Formula; System; Method; Remark; Result
aqueous deprotonation reaction [Cu(C₃H₄N₂)(H₂O)₃]⁺ → [Cu(C₃H₄N₂)(OH)] + H⁺ + 2 H₂O; ligand, in any protonation state: pyrazole; ωB97M-V/SMD//B3LYP-D4 with 12 explicit outer waters plus a DLPNO-CCSD(T) correction found without them; "the same calculation in ωB97M-V/SMD missed its lab check; the method's mean absolute error on like measurements is 1.9 log units"; dissociation constant (pKa, 25 °C) 6.8
aqueous-phase conversion of [SiF₃(OH)₂]⁻ to [SiF₃(OH)₃]²⁻ that consumes H₂O and liberates H⁺; -; DLPNO-CCSD(T)/CBS//B3LYP-D4 plus ωB97M-V/SMD solvation with no outer waters and a literature proton hydration energy; "the same calculation in ωB97M-V/SMD missed its lab check; the method's mean absolute error on like measurements is 4.4 log units"; dissociation constant (pKa, 25 °C) 23.7
[CrCl(H₂O)₅]²⁺(aq) ⇌ [CrCl(OH)(H₂O)₄]⁺(aq) + H⁺(aq); -; LC-ωPBE-D3(BJ)/SMD//B3LYP-D4 with no outer waters and a literature proton hydration energy; "the same calculation in ωB97M-V/SMD missed its lab check; the method's mean absolute error on like measurements is 4.1 log units"; dissociation constant (pKa, 25 °C) -0.3
[MnF(H₂O)₅]²⁺(aq) ⇌ [MnF(OH)(H₂O)₄]⁺(aq) + H⁺(aq); -; PBE0-D3(BJ)/SMD//B3LYP-D4 with 12 explicit outer waters; "the same calculation in ωB97M-V/SMD missed its lab check; the method's mean absolute error on like measurements is 2.2 log units"; dissociation constant (pKa, 25 °C) -1.5
dissociation of protonated C₅H₁₁NO₂S in water (C₅H₁₂NO₂S⁺ ⇌ C₅H₁₁NO₂S + H⁺); ligand, in any protonation state: L-methioninate; ωB97M-V/SMD//B3LYP-D4 with no outer waters and a literature proton hydration energy; "this method missed its lab check; the method's mean absolute error on like measurements is 3.0 log units"; "dissociation constant (pKa, 25 °C) 0.8; standard Gibbs energy of reaction (Δ_rG°) at 25 °C 4.6 kJ mol⁻¹"
aqueous deprotonation reaction [Mg(OH)(H₂O)₅]⁺ → [Mg(OH)₂(H₂O)₄] + H⁺; -; PBE0-D3(BJ)/SMD//B3LYP-D4 with no outer waters and a literature proton hydration energy; "the same calculation in ωB97M-V/SMD missed its lab check; the method's mean absolute error on like measurements is 4.1 log units"; dissociation constant (pKa, 25 °C) 17.8
aqueous deprotonation reaction [In(C₂O₄)(H₂O)₄]⁺ → [In(C₂O₄)(OH)(H₂O)₃] + H⁺; ligand, in any protonation state: oxalate; PBE0-D3(BJ)/SMD//B3LYP-D4 with no outer waters and a literature proton hydration energy; "the same calculation in ωB97M-V/SMD missed its lab check; the method's mean absolute error on like measurements is 4.1 log units"; dissociation constant (pKa, 25 °C) 2.0
aqueous equilibrium [Ce(H2PO4)(H2O)8]³⁺ ⇌ [Ce(H2PO4)(OH)(H2O)6]²⁺ + H2O + H⁺; ligand, in any protonation state: phosphate; ωB97M-V/SMD//B3LYP-D4 with no outer waters and a literature proton hydration energy; "this method missed its lab check; the method's mean absolute error on like measurements is 4.1 log units"; "dissociation constant (pKa, 25 °C) -7.7; standard Gibbs energy of reaction (Δ_rG°) at 25 °C -44.0 kJ mol⁻¹"
reaction [NbOF₂(OH)₂(H₂O)]⁻(aq) ⇌ [NbOF₂(OH)₃]²⁻(aq) + H⁺(aq); -; r2SCAN-D4/SMD//B3LYP-D4 with 12 explicit outer waters; "the same calculation in ωB97M-V/SMD missed its lab check; the method's mean absolute error on like measurements is 2.6 log units"; dissociation constant (pKa, 25 °C) 5.8
the aqueous equilibrium [Ru(C3H3O4)(H2O)4]²⁺ ⇌ [Ru(C3H2O4)(H2O)4]⁺ + H⁺; ligand, in any protonation state: malonate; PBE0-D3(BJ)/SMD//B3LYP-D4 with 12 explicit outer waters; "the same calculation in ωB97M-V/SMD missed its lab check; the method's mean absolute error on like measurements is 2.2 log units"; dissociation constant (pKa, 25 °C) -3.7
aqueous-phase conversion of [SbF₂(OH)₂]⁻ to [SbF₂(OH)₃]²⁻ that consumes H₂O and liberates H⁺; -; ωB97M-V/C-PCM//B3LYP-D4 with no outer waters and a literature proton hydration energy; the same calculation in ωB97M-V/SMD missed its lab check; dissociation constant (pKa, 25 °C) 23.2
the aqueous equilibrium [Ge(C2O4)(OH)2(H2O)2] ⇌ [Ge(C2O4)(OH)3(H2O)]⁻ + H⁺; ligand, in any protonation state: oxalate; PBE0-D3(BJ)/SMD//B3LYP-D4 with 12 explicit outer waters; "the same calculation in ωB97M-V/SMD missed its lab check; the method's mean absolute error on like measurements is 2.2 log units"; dissociation constant (pKa, 25 °C) 1.0
[In(HSO₄)(H₂O)₅]²⁺(aq) ⇌ [In(SO₄)(H₂O)₅]⁺(aq) + H⁺(aq); ligand, in any protonation state: sulfate; PBE0-D3(BJ)/SMD//B3LYP-D4 with 12 explicit outer waters; "the same calculation in ωB97M-V/SMD missed its lab check; the method's mean absolute error on like measurements is 2.2 log units"; dissociation constant (pKa, 25 °C) -4.6
dissociation of aqueous [HfCl₂(OH)₂(H₂O)₂] into H⁺ and [HfCl₂(OH)₃(H₂O)]⁻; -; r2SCAN-D4/SMD//B3LYP-D4 with no outer waters and a literature proton hydration energy; "the same calculation in ωB97M-V/SMD missed its lab check; the method's mean absolute error on like measurements is 4.0 log units"; dissociation constant (pKa, 25 °C) 4.0
dissociation of aqueous [Ag(HSO₄)(H₂O)₃] into H⁺ and [Ag(SO₄)(H₂O)₃]⁻; ligand, in any protonation state: sulfate; r2SCAN-D4/SMD//B3LYP-D4 with no outer waters and a literature proton hydration energy; "the same calculation in ωB97M-V/SMD missed its lab check; the method's mean absolute error on like measurements is 4.0 log units; a structure keeps a stray imaginary mode"; dissociation constant (pKa, 25 °C) 2.0
reaction [TaOF₃(OH)(H₂O)]⁻(aq) ⇌ [TaOF₃(OH)₂]²⁻(aq) + H⁺(aq); -; LC-ωPBE-D3(BJ)/SMD//B3LYP-D4 with no outer waters and a literature proton hydration energy; "the same calculation in ωB97M-V/SMD missed its lab check; the method's mean absolute error on like measurements is 4.1 log units"; dissociation constant (pKa, 25 °C) 11.2